Computed values

* Cu1 Mg3 Pd1 (Cmcm, orthorhombic), neutral Mg_Cu defect, 30-atom cell: r²SCAN N(E) within ~0.4 eV of EF 0.307 states/eV per atom
* Ge2 O6 V1(0 0 1) slab (C2/c, monoclinic), 5.2 Å film: LDA largest single-site spin moment (m_max) 0.000 μB
* Cd2 O1 S1(0 1 0) slab (Cm, monoclinic), 9.7 Å film: MACE-MPA-0 (machine-learned potential) surface formation energy 0.39 J/m²
* Au2 Mg1 Mn1(1 1 0) slab (Fm-3m, cubic), 4.5 Å film: GGA-PBEsol (remark: doubtful: the result may have an error that comes from the set-up or the analysis) largest single-site spin moment (m_max) 4.013 μB
* Cu13 Pd2 (P-1, triclinic): HSEsol N(E) within ~0.4 eV of EF 0.233 states/eV per atom
* LaIrSbO (P4/nmm), (100) surface, 10.5 Å film: HSEsol+SOC N(E) within ~0.2 eV of EF 0.197 states/eV per atom
* Ca1 Mg1 Se2 (Amm2, orthorhombic): GLLB-SC calculated bandgap 4.09 eV
* Ir1 La1 Pd1 Sb2 (Cmme, orthorhombic), Pb_Sb defect (4-fold site), 1 in 12: optB88-vdW N(E) within ~0.4 eV of EF 0.470 states/eV per atom
* As2 Cd1 Cu1 La1 (P3m1, trigonal), Zn_Cu defect, 1 in 6: HSE substitution energy 0.44 eV
* ordered W0.5Mo0.5S0.5Se1.5 (Pmc21, orthorhombic), two-dimensional crystal, 1 layer: HSE06+D3 calculated bandgap 2.17 eV
* Hf1 S6 Zr2 (P-31m, trigonal): rev-vdW-DF2 stiffness matrix element C44 11.21 GPa, Poisson's ratio νH in the Hill approximation 0.215
* C1 Si4 (Imm2, orthorhombic), Bi_Si defect (site 2 of 5), 1 in 40: r²SCAN N(E) within ~0.4 eV of EF 0.098 states/eV per atom
* Bi1 O6 Ru2(11-20) slab (P-31m, trigonal), 7.8 Å film: r²SCAN surface formation energy 1.20 J/m²
* F6 Li1 Rb1 Rh1(11-20) slab (P312, trigonal), 10.5 Å film: r²SCAN surface formation energy 0.78 J/m²
* As1 Ga4 In3 Sb6 (Cm, monoclinic), neutral In_Sb defect (site 1 of 6), 42-atom cell: GGA-PBEsol (remark: doubtful) cell spin magnetic moment 0.297 μB, largest single-site spin moment (m_max) 0.031 μB
* Ge1 Ir1(1 1 0) slab (Pnma, orthorhombic), 9.0 Å film: MS0 (remark: doubtful: it includes the strain energy of another functional's geometry) surface formation energy 2.04 J/m²